| formula | symmetry | case | experiment | method | remark | result |
|---|---|---|---|---|---|---|
| Li3PSSe3 | Cm | - | - | DFT (PBEsol) | - | hole effective mass m_h* harmonically averaged over directions 0.968 m₀; Hill-averaged shear modulus G_H 9.19 GPa; isotropic Young's modulus in the Voigt–Reuss–Hill (VRH) scheme 25.00 GPa; ν_VRH 0.361; longitudinal acoustic velocity (polycrystalline average) 3.695 km/s |
| anatase TiO2 | I41/amd | +1.12% shear strain between [001] and [100] | unstrained TiO2 (anatase, I41/amd): hole mass = 0.8 m_e | GFN1-xTB (tight binding) | doubtful | hole effective mass m_h* harmonically averaged over directions 1.205 m₀ |
| Ta2SrO6 | P4/mmm | ε_biax = +2% in the (001) plane, all other strains zero | - | DFT (r2SCAN) | doubtful | hole effective mass m_h* harmonically averaged over directions 1.506 m₀ |
| NaAgI6 | P-1 | +1.5% biaxial strain in the (001) plane | - | hybrid DFT (HSE06) | doubtful | hole effective mass m_h* harmonically averaged over directions 0.493 m₀ |
| C6H3I3 | P212121 | - | - | rVV10 | doubtful | hole effective mass m_h* harmonically averaged over directions 1.458 m₀ |
| wurtz-stannite GaCd2AgS4 | - | [001] axis strained uniaxially by -2.4% | - | DFT (PBEsol) | - | hole effective mass m_h* harmonically averaged over directions 0.380 m₀; elastic strain energy 3.283 meV atom⁻¹; σ (uniaxial, tension positive) -1.777 GPa |
| ordered Sr5N2Se0.5S1.5 | P1 | -3% biaxial strain parallel to (010) | - | AM05 | - | hole effective mass m_h* harmonically averaged over directions 1.662 m₀ |
| PtLaSbO6 | P-31m | - | - | DFT (PBEsol) | - | hole effective mass m_h* harmonically averaged over directions 2.575 m₀; energy relative to the P312 ordering 52.14 meV atom⁻¹ |
| C12H4P2Se2 | P-1 | - | - | r²SCAN+rVV10 | doubtful | hole effective mass m_h* harmonically averaged over directions 1.843 m₀ |
| BiCs2SbO4 | C2 | - | - | DFT-LDA | - | hole effective mass m_h* harmonically averaged over directions 3.736 m₀ |
| Sn4MgTe5 | I4/m | - | - | LAK | - | hole effective mass m_h* harmonically averaged over directions 0.129 m₀ |
| ordered Cs0.5Rb0.5F2 | I4_1/amd | - | - | r²SCAN+SOC | doubtful | hole effective mass m_h* harmonically averaged over directions 1.056 m₀ |